DFT results

cesium palladium tantalum fluoride (Cs6PdTa4F28) (P-1, No. 2) by HSE06 -> calculated band gap with spin-orbit coupling 4.26 eV
intermetallic ZnBi2 (P41212, No. 92) by HSE06 -> formation energy 0.1 eV per atom
Sc2TiB5 (Cmcm), (010) surface by r2SCAN -> work function 3.2 eV
intermetallic Ba4La2Zn (I4/mmm, No. 139) by r2SCAN -> largest atomic moment 0.06 μB, magnetisation 0.00 T, size of the spin polarisation at Fermi level 0.00 %